With DFT-HSE06, we obtain for Si replacing Hf next to Sn replacing Hf (SiHf–SnHf) in m-HfO₂ (charge -1, spin 1/2, about C1 symmetry, nucleus: O with 3 Hf at 2.16 to 2.21 Å, 1 Sn at 2.28 Å and 1 O at 2.48 Å, 2.28 Å from the atom with the most spin) (remark: this charge is never the stable one) a ¹⁷O Fermi contact term of -121 MHz, an anisotropic ¹⁷O hyperfine coupling constant b (A∥ = a + 2b) of -17.3 MHz, a quadrupolar coupling constant χ of oxygen-17 of -1.30 MHz, an electric field gradient asymmetry parameter of 0.45, a net unpaired spin inside the atomic Voronoi polyhedron of 0.123 electrons and an integrated s spin density inside the atomic PAW sphere of 0.014 electrons.
With DD-PBE0 on HSE06 geometries, we obtain for Mg on Al's site next to N on O's site in alpha-Al2O3 (R-3c) (charge +1, spin 1/2, about C1 symmetry, nucleus: O with 1 N at 1.42 Å, 1 Mg at 1.95 Å and 2 Al at 1.97 to 2.15 Å, 1.42 Å from the atom with the most spin) a ¹⁷O Fermi contact term of -11.1 MHz, an anisotropic ¹⁷O hyperfine coupling constant b (A∥ = a + 2b) of -18.5 MHz, a quadrupolar coupling constant χ of oxygen-17 of -13.7 MHz and a net unpaired spin inside the atomic Voronoi polyhedron of 0.086 electrons.
With DD-PBE0 on HSE06 geometries, we obtain for Tc replacing Zr (TcZr) in monoclinic ZrO₂ (P2₁/c) (charge -3, spin 1, about C1 symmetry, nucleus: O with 3 Zr at 2.06 to 2.16 Å, 2.96 Å from the atom with the most spin) (remark: this charge is never the stable one; the ground state is unsure) a ¹⁷O Fermi contact term of -12.5 MHz, an anisotropic ¹⁷O hyperfine coupling constant b (A∥ = a + 2b) of -2.07 MHz, a quadrupolar coupling constant χ of oxygen-17 of -0.47 MHz and a net unpaired spin inside the atomic Voronoi polyhedron of 0.037 electrons.